[DFT (r2SCAN)] zirconium (Zr) (#194), in tension along [2-1-10], other stresses relaxed: lateral strain in the [0001] direction at 1% elongation = -0.3 %, lateral strain in the [0001] direction at 2.5% elongation = -0.7 %, lateral strain in the [0001] direction at 3.8% elongation = -1.0 %, lateral strain in the [0001] direction at 4.4% elongation = -1.3 %, lateral strain in the [0001] direction at 5% elongation = -1.5 %, lateral strain in the [0001] direction at 5.3% elongation = -1.7 %
[LAK on r2SCAN geometries] amorphous oxide with a metal composition of In:Ga:Zn = 1:4:1, O atom (bonded to 3 Ga and 1 Zn; 2.94 Å from the defect) at an O vacancy holding one H (charge -1; as H on metal; the missing O was bonded to 2 Ga and 1 Zn; nearest metals Ga at 1.5 Å, Ga at 1.5 Å, Zn at 2.1 Å, Zn at 3.5 Å and Zn at 3.6 Å) (remark: such values missed their lab check; a learned potential made the glass; metals trap two of the electrons, and in HSE06 such forms are almost never as stable as charge +1): electric quadrupole coupling constant C_Q of the O-17 nucleus = -2.14 MHz
[RPBE ΔSCF on r2SCAN+rVV10 geometries] bare Mo(110) surface, N atom (bonded to H and 2 C, and to Mo of the surface) of intact adsorbed HNEtMe, coverage 0.89 per nm² (remark: its lab check passed, but had no case like this): binding energy of the N 1s photoemission line (zero at the Fermi level, calibrated using one measured line) = 399.91 eV
[DFT (r2SCAN)] niobium disilicide (NbSi2) (#180), Cr on the Si site (remark: not checked against measurements): heat of solution of chromium (references: bulk Cr and bulk Si) = 1.86 eV